Computed values

Calculations on the gas-phase ion-pair formation e⁻ + SrI2 → SrI⁺ + I⁻ + e⁻ with PBE0-D3(BJ)//ωB97X-D3(BJ) (remark: not checked against measurements) yield a thermochemical threshold at 0 K of 6.25 eV.
With CCSD(T)//ωB97X-D3(BJ), we obtain for the gas-phase dissociative ionization e⁻ + TaCl2(NMe2) → TaCl2 + NMe2⁺ + 2 e⁻ (remark: not checked against measurements; a ground state's spin is unsure; the ion is taken intact, though it has a lower isomer) a thermochemical threshold at 0 K of 13.03 eV.
Calculations on the electron-attachment-induced cleavage of vapor-phase RuCl<sub>2</sub> into neutral RuCl and the atomic chlorine anion with PBE0-D3(BJ)//ωB97X-D3(BJ) (remark: not checked against measurements) yield a thermochemical threshold at 0 K of 0.48 eV.
Calculations on the gas-phase dissociative ionization e⁻ + SnEt → Sn⁺ + C2H5 + 2 e⁻ with ωB97M-V//ωB97X-D3(BJ) (remark: not checked against measurements) yield a thermochemical threshold at 0 K of 9.08 eV.
Calculations on the gas-phase electron-impact dissociative ionization e + IrBr<sub>4</sub> → IrBr<sub>3</sub>⁺ + Br + 2e with r2SCAN-D4//ωB97X-D3(BJ) (remark: not checked against measurements; a ground state's spin is unsure) yield a thermochemical threshold at 0 K of 10.89 eV.
With B2GP-PLYP-D3(BJ)//ωB97X-D3(BJ), we obtain for the gas-phase ion-pair formation e⁻ + PhCOOH → C7H5O2⁺ (SMILES [O]C(=O)c1ccccc1) (rearranged) + H⁻ + e⁻ (parent molecule: benzoic acid) (remark: not checked against measurements) a thermochemical threshold at 0 K of 11.42 eV.
Calculations on the gas-phase ion-pair formation e⁻ + SeCl(OiPr) → SeCl⁻ + OiPr⁺ (rearranged) + e⁻ with r2SCAN-D4//ωB97X-D3(BJ) (remark: not checked against measurements) yield a thermochemical threshold at 0 K of 5.63 eV.
Calculations on the gas-phase dissociative ionization e⁻ + ReO(OH) → ReO⁺ + OH + 2 e⁻ with CCSD(T)//ωB97X-D3(BJ) (remark: not checked against measurements; some of this molecule's thresholds have a large triples correction; a ground state's spin is unsure) yield a thermochemical threshold at 0 K of 13.43 eV.